DFT results

formula & space group & system & functional & remark & result \\
\hline
CaPt2AlSi & P4/nmm, no. 129 & - & r²SCAN+SOC & - & average DOS within approximately ±0.4 eV of the Fermi level 0.505 states/eV per atom \\
Sc3AuIn2(101) slab & P4/mmm, no. 123 & 12.7 Å slab & PET-MAD-S 1.6 (machine-learned potential) & - & surface energy γ 1.4 J m-2 \\
2H-Ag & - & substitutional Nb, 1/36 substitution & r²SCAN+SOC & doubtful & average DOS within approximately ±0.4 eV of the Fermi level 0.368 states/eV per atom \\
Co7Ni2(10-11) slab & P-31m, no. 162 & 9.4 Å slab & DFT-r2SCAN & - & magnetic moment 1.6 μB/atom \\
ZrPd14In & P4/mmm, no. 123 & neutral vacant Pd site (site 1 of 5), relative to the pure elements, supercell of 32 atoms & DFT (LDA) & doubtful: it includes the strain energy of another functional's geometry & energy of formation 2.0 eV \\
BaCaBiBr & R-3m & (10-11) surface, 4.5 Å film & DFT-HSE06 & - & calculated Eg^dir 2.191 eV \\
Li4Ti5O12 & C2/c & Ga substituting for Ti (site 1 of 3), 1 in 10 & r²SCAN+D3(BJ) & - & total magnetization of the cell 1 μ_B; largest single-site spin moment (m_max) 0.757 μ_B \\
Ca3Mg3In2Ga & - & (10-10) film, about 14 Å thick (on the ordered crystal's own axes), with Li for the outermost Ca & DFT-PBEsol & - & mean distance to the closest neighbouring atom 2.938 Å; out-of-plane distance between the outermost atoms 11.20 Å; nearest-neighbor distance between a substituted site and the rest of the film 2.785 Å \\
BaMgCu2(10-10) slab & P63/mmc, no. 194 & 7.8 Å slab & DFT-HSE06 & - & vacuum work function 2.9 eV \\
ScInS3 & - & sheet & OFR2 & - & CBM depth below vacuum 4.4 eV \\
CaLa4N4(001) slab & I4/m, no. 87 & 10.5 Å slab & DFT-PBEsol & - & surface energy γ 0.5 J m-2 \\
RuPtNi2Al2 & P4mm & neutral Ru vacancy, 24-atom cell, from the pure elements & r²SCAN+rVV10 & - & energy of formation 1.1 eV \\
TlCrOsO6 & P312, no. 149 & - & PBEsol+SOC & - & largest single-site spin moment (m_max) 1.884 μ_B; largest orbital moment magnitude on any atom 0.063 μ_B \\
Hf2Zr2TaNb3Sn4 & C2 & - & r²SCAN+D3(BJ)-ATM & - & cell volume per atom 21 Å^3/atom \\
ordered AuRhGeSe2.5S1.5 & Cm, no. 8 & - & WC & doubtful: it includes the strain energy of another functional's geometry & enthalpy of formation -0.3 eV per atom \\
TaTi3C4 & Cmmm, no. 65 & substitutional Sc impurity at the Ti site (site 1 of 2), 1/12 substitution & SevenNet-0 (machine-learned potential) & - & substitutional energy 0.7 eV \\
Y4Si3 & I-43d & neutral Y vacancy, 28-atom cell & BEEF-vdW & - & average DOS within approximately ±0.4 eV of the Fermi level 0.552 states/eV per atom \\
ordered RbSr0.5Ca0.5As & P-4m2, no. 115 & neutral vacant Sr site, 24 atoms/cell & DFT-HSE06 & - & calculated largest eigenvalue gap in the neighborhood of the Fermi level 0.784 eV; calculated energy gap between occupied and unoccupied states 0.000 eV; total magnetization of the cell 2 μ_B; largest single-site spin moment (m_max) 0.200 μ_B \\
In2SiS3 & P-1 & sheet, 2 layers & rVV10 & - & electron effective mass 0.88 m0 \\
Au4GaSnSb2(100) slab & I4/mmm, no. 139 & 11.2 Å slab & HISS & doubtful: it includes the strain energy of another functional's geometry & surface energy γ 0.4 J m-2 \\
MgTi2Ga2 & P4/mbm & (101) surface, 9.2 Å film & DFT-PBEsol & - & surface energy γ 1.9 J m-2 \\
CoPdCuSn(11-20) slab & P3m1, no. 156 & 5.8 Å slab & DFT-r2SCAN & - & average DOS within approximately ±0.2 eV of the Fermi level 0.392 states/eV per atom; degree of spin polarisation around EF 12.13 %; largest single-site spin moment (m_max) 1.985 μ_B \\
Hf2Rh2Au & P4/mbm & (101) surface, 10.3 Å film & DFT-r2SCAN & - & surface energy γ 1.9 J m-2 \\
Sc8Si3Te4Se & R-3m & neutral Si interstitial, 32-atom cell & DFT-PBEsol & - & average DOS within approximately ±0.4 eV of the Fermi level 0.421 states/eV per atom \\